First-principles data

| formula | symmetry | system | method | remark | result |
|---|---|---|---|---|---|
| MgO | - | Fe_Mg center, total magnetic moment 5 μB for q = +1 and 4 μB for q = 0 | HISS | such values missed their lab check | vertical emission energy for radiative capture of an electron by the defect in charge state +1 3.20 eV; Franck-Condon photoionization energy for electron release from charge 0 5.84 eV; E_em^vert (h⁺ capture, initial q = 0) 1.97 eV; Franck-Condon photoionization energy for hole release from charge +1 4.62 eV |
| β-phase Ga2O3 (010) facet with a hydroxyl layer of 5.8 terminally bound and 5.8 bridge-bonded OH per nm² | - | surface O atom (bonded to 2 Ga, and to Zr of the adsorbate; 1.6 Å below the adsorbate-free surface's top heavy atom) beside the adsorbed product of the step O-H* + Zr(NMe2)4 → O-Zr(NMe2)3* + HNMe2, θ = 0.73 nm⁻² | HSE06 ΔSCF on r²SCAN+rVV10 geometries | its lab check passed, but had no case like this; the product may have lower forms | binding energy E_b of the oxygen 1s level with respect to the vacuum level of the surface without adsorbates (calibrated to one measured line) 535.03 eV; O 1s CLS relative to the substrate component -0.72 eV |
| gas-phase proton-transfer reaction SiHCl(CH3)2 + HCl → SiHCl2CH3 + CH4 | - | - | CCSD(T)//ωB97X-D3(BJ) | - | H(products) − H(reactants) at 298 K -93.0 kJ mol⁻¹ |
| ZnTe (F-43m) with N on 3.12% of the Te sites (5.6×10²⁰ cm⁻³) | - | periodic array of neutral dopants, at the undoped r2SCAN+rVV10 lattice, no spin-orbit coupling | LAK on r²SCAN geometries | not checked against measurements | ΔE of the lowest split CBM level (doped minus undoped) -0.516 eV; spectral weight (split conduction band edge, lowest level) 51 %; ΔE of the second-lowest split CBM level (doped minus undoped) 0.190 eV; spectral weight of the second-lowest level of the split conduction band edge 39 % |
| amorphous In-Ga oxide (In:Ga = 1:5) | - | O atom (bonded to 1 In and 2 Ga; to 2 In and 2 Ga without the defect; 3.75 Å from the defect) at an O vacancy holding one H (charge +1; as H on metal; the missing O was bonded to 1 In and 2 Ga; nearest metals Ga at 1.8 Å, In at 2.3 Å, Ga at 3.0 Å, Ga at 3.6 Å and Ga at 3.7 Å) | DFT-r2SCAN | not checked against measurements; a learned potential made the glass; includes a lasting rearrangement of the glass; without the cell's charged background, about 0.2 eV higher per unit of positive charge; with the core hole its sign may differ | O 1s binding energy shift in the initial-state approximation, relative to the O mean in the pristine film -0.64 eV; defect-induced initial-state shift in the O 1s binding energy of the same atom -0.51 eV |
| GaN | - | B_Ga–Zn_Ga pair, charge -1, atom: Zn with 4 N at 2.01 to 2.08 Å, part of the defect | PBEsol ΔSCF on r²SCAN geometries | such values missed their lab check, which had only other elements | Zn 2p core-level binding energy shift relative to substitutional Zn on the Ga site in charge state -1 0.13 eV |
| dissociation of adsorbed SiH2I2 into SiHI2* and H* on Si-terminated NbSi2(10-12) bearing 7.8 CH3O per nm² | - | cell cross-section 1.53 nm^2 | rev-vdW-DF2 | the barrier may be too high, as the path starts above the reactants' lowest state; the surface itself rearranges; the layer rearranges into a higher form than its reference, and a lower one may exist; the barrier may be too low, as DFT didn't follow the whole path | Si-H bond length in the transition state (breaking bond) 1.89 angstrom; abs(ν_imag) at the TS, rigid slab 503 cm⁻¹; Bader charge on the adsorbate in the transition state (net) -0.62 e; ZPVE correction to the forward barrier height -0.13 eV |
| β-Si3N4(0001) with 6.0 surface NH2 and 6.0 surface NH species per square nanometre | - | reaction N-H* + Cu(hfac)2 → N-Cu(hfac)* + Hhfac (first ligand exchange), periodic surface cell, 1.50 nm² | RPBE//r²SCAN+rVV10 | r2SCAN+rVV10 missed its lab check on barriers; the path ends above the lowest product, and the step's own rise may be far lower | ΔE‡_overall, largest rise from any state to a subsequent one, desorption step included 1.73 eV |
| hydroxylated anatase TiO2 (001) facet with 4.7 singly coordinated OH groups per nm² | - | O atom (in ClMoO2; bonded to Mo, and to Ti of the surface) of the adsorbed product of the step O-H* + MoO2Cl2 → O-MoO2Cl* + HCl, θ = 0.78 nm⁻² | HSE06 ΔSCF on r²SCAN+rVV10 geometries | its lab check passed, but had no case like this; the real surface's full reconstruction is left out; the product may have lower forms | O 1s CLS relative to the substrate component 0.78 eV |
| Ga-doped polar orthorhombic ZrO2 (Pca2₁) with Ga on 6.25% of cation sites and charge-compensating vacancies on 1.56% of O sites | - | (001) epitaxial film, biaxial strain of +1%, alloy modelled by one Zr30Ga2O63 SQS, spatially uniform switching where the spacer layers turn polar and the polar layers turn into spacers | HSE06 on r²SCAN+rVV10 geometries | not checked against measurements | ferroelectric switching barrier 13.9 meV per formula unit |
| outward N diffusion at the (0001) surface of ferromagnetic Co | - | N coverage 10.5 atoms/nm² (5 per cell), most weakly bound atom moving from its most stable subsurface site (depth ≤ 2.15 Å) to its most stable surface site, the rest staying adsorbed | RPBE + harmonic transition-state theory on rescaled rev-vdW-DF2 geometries and vibrations | not checked against measurements; metastable, as a structure with another adatom moved lies lower; a lower route may have been missed | log₁₀(k/s⁻¹) at 200 °C 3.7; log₁₀(k/s⁻¹) at 300 °C 5.3; log₁₀(k/s⁻¹) at 400 °C 6.4 |
| amorphous Ga-Zn-O with Ga:Zn = 5:1 | - | O atom (of a hydroxyl; neighbours Ga at 1.90 Å (which has 4 O), Ga at 2.01 Å (5 O); H at 1.001 Å; 1.0 Å from the defect) at interstitial H (charge -1; as a hydroxyl; nearest metals Ga at 2.3 Å, Ga at 2.4 Å, Ga at 2.6 Å, Zn at 2.7 Å and Ga at 3.1 Å) | HSE06 on r²SCAN geometries | such values missed their lab check; a learned potential made the glass; metals trap two of the electrons | ¹⁷O C_Q 6.09 MHz; η (EFG) 0.43 |
| monoclinic HfO2 | - | Pd_Hf center, charge +1, spin 1/2, about C1 symmetry, nucleus: Hf with 7 O at 2.03 to 2.33 Å, 2.33 Å from the atom with the most spin | PBEsol on HSE06 geometries | - | N↑ − N↓ in the atom's Voronoi cell -0.008 electrons |
| gaseous Hf(OEt)2 | - | name: diethoxohafnium | binary-encounter-Bethe (BEB) theory on G0W0 levels//ωB97X-D3(BJ) | not checked against measurements | peak total electron-impact ionisation cross-section 21.1 Å²; energy of the electron-impact ionisation cross-section maximum 71 eV |
| amorphous In-Zn oxide (In:Zn = 5:1) | - | O atom (bonded to 3 In; to 4 In without the defect; 1.37 Å from the defect) at interstitial H (charge -1; as a hydroxyl; nearest metals Zn at 2.4 Å, In at 2.6 Å, In at 2.6 Å, In at 2.7 Å and In at 2.9 Å) | DFT-r2SCAN | such values missed their lab check; a learned potential made the glass; metals trap two of the electrons, and in HSE06 such forms are almost never as stable as charge +1; includes a lasting rearrangement of the glass | ¹⁷O C_Q 3.60 MHz; η (EFG) 0.57 |
| amorphous phase of WO3 | - | reaction W-O + HCl → W-Cl + H-O of one molecule with one W-O bond, a single 1.76 Å bond, picked for its low product energy, between the attacked W (bound to 5 O) and the leaving O (bound to 2 W, bond angle 126°) | PBE0-D3(BJ) on r²SCAN+rVV10 geometries | a learned potential made the glass; its cells are open ones, with large voids | calculated supercell bandgap at the Γ point prior to insertion of the molecule 4.34 eV |
| aqueous-solution reaction CH3C(O)OOH + Si(OH)3(Ge(SiH3)3) ⇌ CH3COOH + Si(OH)3(OGe(SiH3)3), read left to right | - | purely implicit solvation in pure water, undissociated molecules at 1 M | ωB97M-V/C-PCM//B3LYP-D4 | checked against only a few measurements | Gibbs free energy of reaction at 25 °C -440.1 kJ mol⁻¹ |
| Pd substituting for one Cu atom at a depth of 1.8 Å in Cu(100) | - | - | BEEF-vdW on rescaled rev-vdW-DF2 geometries | the same calculation in rev-vdW-DF2 missed its lab check on pure metals | formation energy of substitutional Pd on the Cu site (referenced to the elemental solids) -0.37 eV; E_seg (vs. equivalent site 5.4 Å deep, negative when this site is preferred) 0.04 eV |
| rutile SnO2 | P42/mnm | Cr on Sn's site, charge +1, spin 1/2, about D2h symmetry | DFT-HSE06 | the ground state is unsure | combined contribution of all chromium atoms to the net spin magnetisation 1.32 electrons; combined contribution of all oxygen atoms to the net spin magnetisation -0.36 electrons; combined contribution of all tin atoms to the net spin magnetisation 0.04 electrons |
| aqueous oxidation of the Si-H bond of Si-H at a corner of a ten-atom cage cut from silicon and capped with H, as on a (111) face (a cluster model of silicon) by H2O2 with NH3 | - | stepwise oxidation mechanism, with 3 additional explicit waters, etchant as a preformed complex at 1 M | LC-ωPBE-D3(BJ)/SMD//B3LYP-D4 | this method missed its lab check | overall free-energy barrier ΔG‡ (25 °C, largest climb from the reactants or any earlier minimum) 142.9 kJ mol⁻¹; log10(k_Eyring/s⁻¹) per bond at 25 °C with 1 mol/L pre-associated etchant -12.2 |
| Si(100)-(2×1), with one H on each dimer atom | - | etch step (*Si)2(*SiH)SiF + HF(g) + HF(g) → (*Si)2SiF2 + *SiH2 + HF(g) (HF breaking the Si-Si dimer bond, with a second HF as the proton's relay), 1.18 nm² cell | r²SCAN+rVV10 | other bonds change too | zero-point vibrational energy correction to the barrier from the adsorbed state -0.12 eV; zero-point energy correction to the transition-state energy, relative to the separated reactants 0.03 eV |
| aqueous-phase Si-C oxidation of SiF3-CH2SiH3 (cluster model of either SiC or SiCO) by H2O2 with F⁻ ion | - | stepwise oxidation mechanism, with 3 additional explicit waters, etchant as a preformed complex at 1 M | r²SCAN-D4/SMD//B3LYP-D4 | this method missed its lab check | overall free-energy barrier ΔG‡ (25 °C, largest climb from the reactants or any earlier minimum) 67.1 kJ mol⁻¹; log10(k_Eyring/s⁻¹) per bond at 25 °C with 1 mol/L pre-associated etchant 1.0 |
| reaction Ru(CH2CHCHCH2)(PhEt)* → Ru(cyclo[C(CH2CH2)CHCHCHCHCH])(CH2CHCHCH2)* + H* on Ru(10-15) precovered with 5.9 NH per nm² | - | 1.69 nm² cell, PhEt: ethylbenzene | r²SCAN+rVV10//rev-vdW-DF2 | the same calculation in rev-vdW-DF2 missed its lab check on clean surfaces' barriers; the barrier may be far too high, as the path may not begin at the reactant's lowest pose; the layer rearranges into a higher form than its reference, and a lower one may exist; the search may have missed a lower arrangement of the layer | transition-state energy referenced to the vapor-phase reactant -2.33 eV |
| AlN | - | W_Al center, charge state +2, 1 unpaired electron, free-carrier scattering neglected, defect concentration 1×10²⁰ cm⁻³, directionally averaged | r²SCAN + T-matrix and Boltzmann transport | this method missed its lab check on dopants that give free carriers; the defect's scattering is probably a little low; leaves out scattering by the defect's spin or reorientation; the force constants are rough | lattice thermal conductivity at room temperature with defect scattering from force-constant changes only 149 W/(m·K) |
| dangling bond of O3≡Si• type near the SiO2/Si0.5Ge0.5(001) interface (Si0.5Ge0.5 strained to Si) | - | 3.6 Å into the amorphous SiO2 from interface 2, total charge 0, reaction: Si• + H2S → Si-SH + H | DFT-r2SCAN | one path at one site in one model; an end point may not be fully relaxed; not checked against measurements | relative energy of the initial state (zero: separated neutral dangling bond and H2S gas molecule) -0.14 eV; transition-state energy relative to the isolated neutral dangling bond and gas-phase H2S 0.01 eV; final-state energy on the reaction path, measured from the unreacted neutral dangling bond and isolated H2S -0.03 eV |
| reaction Ni(tmeda)Cl2* → NiCl2* + tmeda* on Al/Ni-terminated NiAl(110) precovered with 7.3 CH3 per nm² | - | 1.64 nm² cell, tmeda: tetramethylethylenediamine | optB88-vdW//rev-vdW-DF2 | the same calculation in rev-vdW-DF2 missed its lab check on clean surfaces' barriers; the clean surface's value is doubtful; DFT didn't follow the whole path; it binds differently on the clean surface | transition-state energy relative to that on the clean surface, both referenced to the gas phase 0.84 eV |
| cubic MgAl2O4 | Fd-3m, cubic | spinel-type structure, tensile loading in the [110] direction, remaining stresses relaxed to zero | DFT-r2SCAN | - | transverse strain ε_⊥ orthogonal to [001] and the load under an applied tensile strain of 15% 1.2 % |
| Rh(111) with no preadsorbed species | - | band of the antisymmetric C-H stretch of CH3 bonded to O (2 modes per cell) at the reacting site before the step OMe* + H* → MeOH (earlier: MeOH dissociates at a bond to H), supercell cross-section 1.0 nm² | DFT-PBEsol | not checked against measurements | per-cell infrared absorption intensity for light polarized normal to the surface 0.0 km/mol |
| aqueous-phase scission of the silicon–oxygen bond in Si(OH)F2-OSiH3 (a molecular model for SiO2) by HF | - | with 2 extra explicit water molecules and 1 M etchant, via an associative route | DLPNO-CCSD(T)/CBS//B3LYP-D4 plus ωB97M-V/SMD solvation | this method missed its lab check | overall free-energy barrier ΔG‡ (25 °C, largest climb from the reactants or any earlier minimum) 47.7 kJ mol⁻¹; lg(k/s⁻¹) per bond from Eyring theory at 25 °C and c(etchant) = 1 mol/L 4.4 |
| trigonal Ta2C | P-3m1, trigonal | Bi_C center, chemical potentials bounded by the elemental phases or spontaneous vacancy formation, competing compounds not considered | DFT-r2SCAN | not checked against measurements | defect formation energy of dissolved Bi, Ta-rich chemical potentials, bulk Bi reference 9.19 eV; defect formation energy of dissolved Bi, C-rich chemical potentials, bulk Bi reference 11.39 eV |
| Sn-O bond-breaking step in wet etching of a tin-oxo resist by aqueous HF (cluster model Sn(CH3)(OH)2-OSn(OH)2CH3) | - | microsolvated by 3 additional H2O, etchant at 1 M, associative route (new group binds the metal first), not the lowest identified | PBE0-D3(BJ)/SMD//B3LYP-D4 | this method missed its lab check; the metal has fewer neighbors than in many solids, so may react far more easily than its film; the metal may hold too few waters; ωB97M-V's barriers on metals are below measured ones; forms with a further bridge, which can be much lower, were left out | overall free-energy barrier ΔG‡ (25 °C, largest climb from the reactants or any earlier minimum) 32.1 kJ mol⁻¹ |
| amorphous In-Ga-Zn-O (In:Ga:Zn = 5:1:6) | - | O atom (bonded to 1 In, 1 Ga and 1 Zn at 1.84 to 2.15 Å), melt-quench model no. 5, without defects | r²SCAN with semicore states | such values missed their lab check; a learned potential made the glass | ¹⁷O C_Q 3.36 MHz |